Calculated properties

DD-r²SCAN predicts that the F interstitial in bixbyite In2O3 (Ia-3, #206) (lowest-energy configuration for each charge state) (remark: not checked against measurements) has a lowest principal value of the force dipole tensor at defect charge q = -1, Fermi level at the top of the valence band (positive when it dilates the crystal) of 4.6 eV, an intermediate principal value of the elastic dipole tensor (positive = expansive) for charge state -1, Fermi level at the VBM of 8.8 eV and a largest eigenvalue of the defect force-dipole tensor at charge -1, with the Fermi level at the valence band edge (positive when the defect expands the lattice) of 8.8 eV.

HSEsol gives the Fe interstitial in wurtzite GaN (lowest-energy configuration for each charge state) (remark: not checked against measurements) a lowest principal value of the force dipole tensor at defect charge q = +1, Fermi level at the top of the valence band (positive when it dilates the crystal) of 9.9 eV, an intermediate principal value of the elastic dipole tensor (positive = expansive) for charge state +1, Fermi level at the VBM of 16.6 eV and a largest eigenvalue of the defect force-dipole tensor at charge +1, with the Fermi level at the valence band edge (positive when the defect expands the lattice) of 16.6 eV.

HSE06 hybrid DFT gives Ta substituting for Hf in HfO2 (Pca2_1, #29) (lowest-energy configuration for each charge state) (remark: the supercell may bias an open shell's anisotropy; not checked against measurements) a lowest principal value of the force dipole tensor at defect charge q = -1, Fermi level at the top of the valence band (positive when it dilates the crystal) of -1.1 eV, an intermediate principal value of the elastic dipole tensor (positive = expansive) for charge state -1, Fermi level at the VBM of 2.8 eV and a largest eigenvalue of the defect force-dipole tensor at charge -1, with the Fermi level at the valence band edge (positive when the defect expands the lattice) of 4.6 eV.

DD-r²SCAN predicts that substitutional Co in diamond-cubic Ge (lowest-energy configuration for each charge state) has a lowest eigenvalue of the elastic dipole tensor in charge state 0 (positive for lattice expansion) of -4.7 eV, a middle principal value of the elastic dipole tensor P_ij at q = 0 (positive = expands the crystal) of -4.7 eV and a highest principal component of the elastic dipole tensor, P_max (charge state 0, positive for expansion of the host) of 1.7 eV.

GGA-PBEsol predicts that the H interstitial in monoclinic ZrO2 (P2_1/c, #14) (in the most stable geometry along its diffusion pathway) (remark: not checked against measurements) has a lowest principal value of the force dipole tensor at defect charge q = -1, Fermi level at the top of the valence band (positive when it dilates the crystal) of -0.4 eV, an intermediate principal value of the elastic dipole tensor (positive = expansive) for charge state -1, Fermi level at the VBM of 2.6 eV and a largest eigenvalue of the defect force-dipole tensor at charge -1, with the Fermi level at the valence band edge (positive when the defect expands the lattice) of 10.2 eV.

DD-r²SCAN gives the complex formed by a C vacancy and substitutional Al in diamond (C) (lowest-energy configuration for each charge state) a lowest principal value of the force dipole tensor at defect charge q = -2, Fermi level at the top of the valence band (positive when it dilates the crystal) of -12.8 eV, an intermediate principal value of the elastic dipole tensor (positive = expansive) for charge state -2, Fermi level at the VBM of 24.7 eV and a largest eigenvalue of the defect force-dipole tensor at charge -2, with the Fermi level at the valence band edge (positive when the defect expands the lattice) of 31.9 eV.

DD-r²SCAN gives C on N's site next to interstitial H in beta-Si3N4 (P63/m) (in its lowest form at each charge) (remark: the pair may not be bound; not checked against measurements) a lowest principal value of the force dipole tensor at defect charge q = -2, Fermi level at the top of the valence band (positive when it dilates the crystal) of 7.3 eV, an intermediate principal value of the elastic dipole tensor (positive = expansive) for charge state -2, Fermi level at the VBM of 11.5 eV and a largest eigenvalue of the defect force-dipole tensor at charge -2, with the Fermi level at the valence band edge (positive when the defect expands the lattice) of 20.4 eV.

r2SCAN meta-GGA gives the As interstitial in zircon (ZrSiO4) (in the most stable geometry along its diffusion pathway) (remark: a rival form or path lies close; not checked against measurements) a lowest principal value of the force dipole tensor at defect charge q = -1, Fermi level at the top of the valence band (positive when it dilates the crystal) of 17.7 eV, an intermediate principal value of the elastic dipole tensor (positive = expansive) for charge state -1, Fermi level at the VBM of 21.4 eV and a largest eigenvalue of the defect force-dipole tensor at charge -1, with the Fermi level at the valence band edge (positive when the defect expands the lattice) of 26.6 eV.